Computed values

Crystal	Symmetry	Functional	Formation enthalpy [eV atom⁻¹]
Ba$_3$Pt$_7$Cu$_2$	R-3m	r2SCAN	-0.70
triclinic CsNa2WBr8	P-1, no. 2	r2SCAN+U+rVV10	-1.12
Y2CrNiSi2C	Cm	r2SCAN	-0.65
YSc3Pd8Sn4	R-3m	r2SCAN	-0.89
BeZrTe	Cmmm	r2SCAN+rVV10	-0.73
RbKNaAs	P-3m1	r2SCAN+rVV10	-0.50
ZrAuZn$_2$	Cmcm	r2SCAN	-0.43
Ta$_3$Ga$_2$N	P4$_1$32	r2SCAN	-0.62